Calculated properties

At the DFT-r2SCAN level, RbTlSbF5 (Cmcm) shows a volume of 18.7 Å³ per atom.

According to DFT-r2SCAN, orthorhombic Pt<sub>2</sub>CaSi (No. 62) has a states at the Fermi level per eV per atom of its element (Ca 3d) of 0.21, a states at the Fermi level per eV per atom of its element (Pt 5d) of 0.20 and a states at the Fermi level per eV per atom of its element (Si 3p) of 0.33.

At the DFT-r2SCAN level, tetragonal Ir<sub>5</sub>Ta<sub>4</sub> (No. 139) shows a unscreened plasma energy of free electrons of 3.35 eV, a least unscreened plasma energy over polarisations of 2.80 eV, a lowest plasmon of 9.90 eV, a sunlight absorbed by an opaque piece of 45 %, a daylight through a 10 nm film of 14 % and a width of hyperbolic range of 0.00 eV.

At the DFT-HSE06 level, triclinic La<sub>5</sub>C<sub>2</sub>Cl<sub>9</sub> (No. 2) shows a calculated band gap of 2.41 eV.

According to DFT-r2SCAN, monoclinic SnScCuS<sub>3</sub> (No. 11) has a formation energy of -1.12 eV per atom.

At the DFT-HSE06 level, orthorhombic Na<sub>2</sub>FrBS<sub>3</sub> (No. 59) shows a calculated band gap of 3.45 eV.

According to DFT-HSE06, orthorhombic Ag<sub>2</sub>NaCl<sub>5</sub> (No. 63) has a calculated band gap of 1.27 eV.

At the DFT-r2SCAN level, tetragonal NiLaSiH (No. 129) shows a formation energy of -0.78 eV per atom.

According to DFT-r2SCAN, orthorhombic Rh<sub>5</sub>Nb<sub>2</sub>Ta (No. 55) has a mean Bader charge (Ta) of 1.32 e, a mean Bader charge (Nb) of 1.36 e and a mean Bader charge (Rh) of -0.81 e.

According to r2SCAN+rVV10, tetragonal CaSrTe<sub>4</sub> (No. 125) has a nearest neighbours (Te–Te) of 2.79 Å, a nearest neighbours (Ca–Te) of 3.30 Å and a nearest neighbours (Sr–Te) of 3.41 Å.

At the DFT-r2SCAN level, monoclinic CrScK<sub>2</sub>S<sub>4</sub> (No. 10) shows an electrons per atom (filled shells, K 3p) of 6.0, a band centre from the valence band top (filled shells, K 3p) of -13.54 eV, an electrons per atom (filled shells, Sc 3d) of 1.6, an electrons per atom (filled shells, Cr 3d) of 4.6, a band centre from the valence band top (filled shells, Cr 3d) of -1.77 eV and an electrons per atom (filled shells, S 3p) of 5.0.

According to r2SCAN+rVV10, orthorhombic HfInAgTe<sub>3</sub> (No. 63) has an electron mass (along c) of 0.28 m_e, an electron mass (along a) of 0.31 m_e and an electron mass (along b) of 0.71 m_e.

According to r2SCAN+rVV10, monoclinic SrBr<sub>2</sub>·2H<sub>2</sub>O (No. 12) has a hole mass (at 12° from a) of 0.52 m_e and a hole mass (at 12° from the normal to the ab plane) of 4.0 m_e.

According to DFT-r2SCAN, orthorhombic AuRa<sub>2</sub> (No. 58) has a colour CIELAB (L*) of 87, a colour CIELAB (a*) of -6, a colour CIELAB (b*) of 0.00 and a colour CIELAB (C*) of 6.

At the r2SCAN+rVV10 level, Tl3PmHo2Se6 (C2/m) shows an electron mass (along a) of 0.49 m_e, an electron mass (along b) of 0.56 m_e and an electron mass (normal to the ab plane) of 4.6 m_e.

According to DFT-r2SCAN, cubic Ir<sub>7</sub>Dy<sub>4</sub>Ge<sub>6</sub> (No. 229) has a states at Fermi level with spin-orbit coupling of 0.34 per eV per atom.